crystal & space group & case & theory & work function [eV] \\
\hline
NiTaGe & Pnma, No. 62 & (010) face, 3.7 Å thick & LDA & 4.6 \\